DFT results

| Formula | Space group | Theory | Poisson's ratio (Voigt–Reuss–Hill average) | Longitudinal sound speed in the polycrystalline material [km/s] | Polycrystalline shear wave velocity [km/s] | Debye temperature from elastic constants [K] |
|---|---|---|---|---|---|---|
| Nb2CrMn | Fm-3m | r²SCAN | 0.331 | 6.350 | 3.194 | 438.3 |